DFT results

With HSE, we obtain for a substitutional bismuth atom paired with a substitutional tellurium atom in diamond cubic Si (space group Fd-3m, cubic) a total magnetisation (charge state +3) of 0 μB, a total magnetisation (charge state +1) of 0 μB and a total magnetisation (charge state 0) of 1 μB.
Calculations on the (010) surface of Zn(NO3)2·2H2O (space group P2_1/c, monoclinic) (O-terminated, with O, N, H, a half layer of O, H and Zn beneath) with r2SCAN+rVV10 yield an outward displacement of the outermost O atoms relative to the slab centre of -0.06 angstrom.
With r2SCAN+U, we obtain for the (100) surface of Rh2O3(II)-type Fe2O3 (space group Pbcn, orthorhombic) (O-terminated, with Fe beneath) a magnetic moment within the atomic spheres of the uppermost Fe atoms of 3.72 μB.
With r²SCAN, we obtain for the (110) surface of IrVO5 (space group C2/c, monoclinic) (terminated by a half layer of O, with V, O, a half layer of O and O beneath) an isotropic surface stress f (tensile positive) of 0.1 N/m.
Calculations on W migration by the interstitial mechanism in SiC (3C, charge +1, unpaired electrons: 1) with r²SCAN (remark: this method missed its lab check) yield an energy barrier for migration in three dimensions of 1.46 eV.
Calculations on the (011) surface of Sn2P2Se6 (space group P2_1/c, monoclinic) (Se-terminated, with Sn beneath, from the bulk band edges) with HSE yield an electron affinity (EA) of 3.99 eV.
With DD-RSH-CAM, we obtain for substitutional phosphorus on the silicon site in high-pressure clinoenstatite (MgSiO3) a transition level ε(-1/+1) measured from the VBM of 6.72 eV and a transition level ε(-1/+1) measured down from the CBM of 2.27 eV.
Calculations on the (021) surface of Ca2LaRh (space group Cmcm) (ending in Ca over Ca and Rh) with r²SCAN yield a work function of 2.67 eV.
Calculations on a neutral mercury-site vacancy in Ag2HgSnS4 (space group I-42m, tetragonal) (Hg-rich) with r2SCAN+rVV10 yield an E_form of 1.76 eV.
With r2SCAN with HSE06 band edges, we obtain for a carbon-site vacancy in MgB12C2 (space group Imma, orthorhombic) (in the growth that favours it most) (remark: further charges may be stable) a formation energy at the VBM for charge state +1 of 2.34 eV, a formation energy at the VBM for charge state 0 of 3.23 eV, a formation energy at the VBM for charge state -1 of 4.87 eV, a formation energy at the VBM for charge state -2 of 7.22 eV and a formation energy at the VBM for charge state -3 of 10.87 eV.
With HSE, we obtain for substitutional nitrogen on the oxygen site in AgPO3 (space group P2_1/c, monoclinic) (site 4e at 0.43 0.63 0.29) (remark: further charges may be stable) a transition level ε(-1/0) measured from the VBM of 0.79 eV and a transition level ε(-1/0) measured down from the CBM of 3.03 eV.
With r²SCAN, we obtain for the (041) surface of SrMg3Si3 (space group Cmcm) (ending in Sr over Mg) an outward displacement of the outermost Sr atoms relative to the slab centre of -0.29 angstrom.
Calculations on ThSb (space group Fm-3m, cubic) with r2SCAN+rVV10 yield a minimum Th–Sb interatomic distance of 3.18 angstrom.
Calculations on a phosphorus-site vacancy in CuP2Se (space group Pbca, orthorhombic) (site 8c at 0.2 0.52 1.0) with DD-RSH-CAM (remark: further charges may be stable) yield a transition level ε(-2/-1) measured from the VBM of 1.14 eV and a transition level ε(-2/-1) measured down from the CBM of 0.37 eV.
Calculations on the (10-10) surface of LiHg3 (space group P6_3/mmc, hexagonal) (terminated by 2 Hg, with LiHg beneath) with r²SCAN yield an isotropic surface stress f (tensile positive) of 0.2 N/m.
Calculations on the (110) surface of TbGa (space group Cmcm) (ending in Tb over Ga) with r²SCAN yield a surface energy per unit area of 1.54 J/m².